First-principles data

Task: estimate the r²SCAN result for KPt4Ge12 [Im-3, No. 204].
Answer: modulus of elasticity in shear 9 GPa and elastic modulus 27 GPa

Task: estimate the r2SCAN+rVV10 result for a (100) slab of Li2MgCl4 [Fd-3m, No. 227].
Answer: surface energy σ 0.4 J/m²